First-principles data

| crystal | system | method | remark | result |
|---|---|---|---|---|
| product complex of the gas-phase protolysis RuOF4 + (CH3)2NNH2 → RuO(CH3N(CH3)NH)F3 + HF | spin multiplicity 1 | ωB97X-D3(BJ) | - | ΔS(298 K, 1 bar) relative to separated reactants -162.7 J/(mol K); length of the additional F-H bond between the two reactants 1.54 angstrom; Mayer bond order (MBO) of the additional F–H bond linking the reactants 0.13; Hirshfeld partial charge summed over the first reactant's atoms -0.43 e |
| product complex of the gas-phase protolysis NiCp(NO) + HCl → NiCl(NO) + CpH | spin multiplicity 1 | ωB97X-D3(BJ) | spin-contaminated | ΔS(298 K, 1 bar) relative to separated reactants -100.1 J/(mol K); Hirshfeld partial charge summed over the first reactant's atoms 0.29 e; unsigned net spin population on reactant 1's atoms 0.05 |
| intermediate species in the vapor-phase ligand exchange of ZrF$_{4}$ with BCl$_{3}$ producing ZrClF$_{3}$ and BCl$_{2}$F | S = 0, new bonds formed and old bonds not yet broken | ωB97X-D3(BJ) | - | ΔS(298 K, 1 bar) relative to separated reactants -156.3 J/(mol K); length of the additional Zr-Cl bond between the two reactants 2.69 angstrom; Mayer bond order (MBO) of the additional Zr–Cl bond linking the reactants 0.44; Hirshfeld partial charge summed over the first reactant's atoms -0.04 e |
| an intermediate of the gas-phase ligand exchange Rh(EtCp)(chd) + AlH3 → RhH(chd) + AlH2(EtCp) | singlet, with both the old and the new bonds; chd: 1,3-cyclohexadiene | ωB97X-D3(BJ) | - | ΔS(298 K, 1 bar) relative to separated reactants -160.7 J/(mol K); length of the additional Rh-Al bond between the two reactants 2.38 angstrom; Mayer bond order (MBO) of the additional Rh–Al bond linking the reactants 0.53; length of the additional Rh-H bond between the two reactants 1.73 angstrom; Mayer bond order (MBO) of the additional Rh–H bond linking the reactants 0.41; Hirshfeld partial charge summed over the first reactant's atoms 0.05 e |
| the reactant complex of the gas-phase oxidative addition Co(CO)3 + CH3OH → CoH(CH3O)(CO)3 | doublet | ωB97X-D3(BJ) | - | ΔS(298 K, 1 bar) relative to separated reactants -135.3 J/(mol K); Hirshfeld partial charge summed over the first reactant's atoms -0.21 e; total spin population on the atoms of the first reactant 0.98 |
| encounter complex of RhCl(CO) and SiHCl$_{3}$ en route to the oxidative-addition product RhH(SiCl$_{3}$)Cl(CO) in the gas phase | triplet state | ωB97X-D3(BJ) | - | ΔS(298 K, 1 bar) relative to separated reactants -146.6 J/(mol K); length of the additional Rh-Cl bond between the two reactants 2.75 angstrom; Mayer bond order (MBO) of the additional Rh–Cl bond linking the reactants 0.23; Hirshfeld partial charge summed over the first reactant's atoms -0.15 e; total spin population on the atoms of the first reactant 1.87 |
| complex of NiClI with AlClI$_{2}$ formed when NiCl$_{2}$ and AlI$_{3}$ exchange ligands in the gas phase | triplet state | ωB97X-D3(BJ) (ωB97X-V for some structures) | - | ΔS(298 K, 1 bar) relative to separated reactants -150.5 J/(mol K) |
| pre-reaction complex of the gas-phase protolysis SnCl$_{4}$ + CH$_{3}$CH$_{2}$OH → Sn(CH$_{3}$CH$_{2}$O)Cl$_{3}$ + HCl | spin multiplicity 1 | ωB97X-D3(BJ) | - | ΔS(298 K, 1 bar) relative to separated reactants -144.8 J/(mol K); Hirshfeld partial charge summed over the first reactant's atoms -0.19 e |
| reactant complex of the gas-phase abstraction Cu(P(CH3)3)(acac) + O → Cu(CH3C(O)CHC(CH2)O)(P(CH3)3) + OH | triplet; acac: acetylacetonate | ωB97X-D3(BJ) | - | ΔS(298 K, 1 bar) relative to separated reactants -120.5 J/(mol K); length of the additional Cu-O bond between the two reactants 1.83 angstrom; Mayer bond order (MBO) of the additional Cu–O bond linking the reactants 0.86; Hirshfeld partial charge summed over the first reactant's atoms 0.40 e; total spin population on the atoms of the first reactant 0.91 |
| reactant complex of the gas-phase abstraction Ru(cod)(CO)3 + Cl → Ru(cyclo[CH2CH2CHCHCH2CHCHCH])(CO)3 + HCl | doublet; cod: 1,5-cyclooctadiene | ωB97X-D3(BJ) | - | ΔS(298 K, 1 bar) relative to separated reactants -99.6 J/(mol K); length of the additional Ru-Cl bond between the two reactants 2.41 angstrom; Mayer bond order (MBO) of the additional Ru–Cl bond linking the reactants 0.80; Hirshfeld partial charge summed over the first reactant's atoms 0.36 e; total spin population on the atoms of the first reactant 0.98 |
| gas-phase complex formed between TaI₅ and (CH₃)₂NNH₂ before protolysis releases HI and leaves Ta(CH₃N(CH₃)NH)I4 | singlet | ωB97X-D3(BJ) | - | ΔS(298 K, 1 bar) relative to separated reactants -179.3 J/(mol K); Hirshfeld partial charge summed over the first reactant's atoms -0.20 e |
| reactant complex of the gas-phase oxidative addition Rh(C2H4)(acac) + H2S → RhH(C2H4)(acac)(SH) | singlet; acac: acetylacetonate | ωB97X-D3(BJ) | - | ΔS(298 K, 1 bar) relative to separated reactants -150.7 J/(mol K); Hirshfeld partial charge summed over the first reactant's atoms -0.19 e |
| the product complex of the gas-phase ligand exchange Cu(acac)2 + Al(C2H5)3 → Cu(C2H5)(acac) + Al(C2H5)2(acac) | doublet; acac: acetylacetonate | ωB97X-D3(BJ) | - | ΔS(298 K, 1 bar) relative to separated reactants -186.1 J/(mol K); Hirshfeld partial charge summed over the first reactant's atoms 0.19 e; total spin population on the atoms of the first reactant 0.72 |
| entrance-channel complex of the gas-phase WH$_{2}$Br$_{3}$ + AlH$_{3}$ → WH$_{3}$Br$_{2}$ + AlH$_{2}$Br exchange reaction | in the doublet electronic state | ωB97X-D3(BJ) | - | ΔS(298 K, 1 bar) relative to separated reactants -163.7 J/(mol K); length of the additional W-Al bond between the two reactants 2.67 angstrom; Mayer bond order (MBO) of the additional W–Al bond linking the reactants 0.52; length of the additional H-Al bond between the two reactants 1.78 angstrom; Mayer bond order (MBO) of the additional H–Al bond linking the reactants 0.36; Hirshfeld partial charge summed over the first reactant's atoms -0.02 e |
| product complex of the gas-phase protolysis Co(EtCp)2 + N2H4 → Co(NH2NH)(EtCp) + EtCpH | doublet; EtCpH: 1-ethylcyclopentadiene | ωB97X-D3(BJ) | - | ΔS(298 K, 1 bar) relative to separated reactants -140.3 J/(mol K); Hirshfeld partial charge summed over the first reactant's atoms -0.05 e; total spin population on the atoms of the first reactant 1.01 |
| the reactant complex of the gas-phase protolysis RhCl(CO)2 + CH3C(O)OH → Rh(CH3C(O)O)(CO)2 + HCl | singlet | ωB97X-D3(BJ) | - | ΔS(298 K, 1 bar) relative to separated reactants -179.3 J/(mol K); Hirshfeld partial charge summed over the first reactant's atoms -0.09 e |